[HSEsol] AuCuSn2 (space group P-3m1), (10-10) facet, thickness t = 3.7 Å (remark: doubtful: it includes the strain energy of another functional's geometry): E_surf = 0.67 J/m2
[HSE06] LaIrIn4 (space group Pmma), neutral V(La), 24-atom cell, μ_i = μ_i(pure element) (remark: doubtful: it includes the strain energy of another functional's geometry): E_f = 2.91 eV
[r2SCAN+rVV10] SnBiSe3 (space group R-3): volume = 29.4 Å^3/atom
[LDA] CaHgI2 (space group R-3m) (remark: doubtful: it includes the strain energy of another functional's geometry): E_form = -1.29 eV/atom
[WC] Cu2ZnSnO4 (space group C2/m), Al substituting for Zn, 1 in 4 (remark: doubtful: it includes the strain energy of another functional's geometry): substitution energy E_sub = -3.05 eV
[PBEsol] MgHf5Ir6 (space group Immm): Debye temperature from elastic constants = 281.5 K
[PET-MAD-S 1.6 (machine-learned potential)] YAgSSe (space group P21): lowest q = 0 optical phonon frequency ν_opt (minus sign if imaginary) = 33.66 cm^-1
[r2SCAN+D3(BJ)] HfSeHBr (space group R3m): E_form = -1.35 eV/atom
[r2SCAN] Y2RuFe3 (space group P63/mmc), (10-10) facet, thickness t = 4.4 Å: density of states within about 0.2 eV of the Fermi energy = 0.788 states/eV per atom, spin polarization P close to the Fermi level = -31.89 %, maximum spin magnetic moment on a single atom = 2.967 μ_B
[r2SCAN+SOC] HfRh3Ge2 (space group P63/mmc), (10-10) facet, thickness t = 7.3 Å (remark: doubtful: it includes the strain energy of another functional's geometry): E_surf = 1.93 J/m2
[PBEsol] YRh4Ga2Al (space group R-3m), (10-10) facet, thickness t = 5.0 Å: E_surf = 1.85 J/m2
[PBEsol] IrCoCu2Al6 (space group P3m1), Ni(Cu) (next to 8 Al and 3 Co), 25% Ni doping: density of states within about 0.4 eV of the Fermi energy = 0.349 states/eV per atom
[LDA] Ge3Sb2SeTe5 (space group Cm) (remark: doubtful): density of states within about 0.4 eV of the Fermi energy = 0.271 states/eV per atom
[PBEsol] Ti4WRu3 (space group P4/mmm), Mn(Ti) (8-fold site), 1/16 substitution: substitution energy E_sub = 1.98 eV
[PBEsol] TiNbVIr (space group F-43m): bulk elastic modulus = 226 GPa
[LDA] Ti3Co2Ga3 (space group P-62m), (10-10) facet, thickness t = 11.4 Å (remark: doubtful: it includes the strain energy of another functional's geometry): E_surf = 2.64 J/m2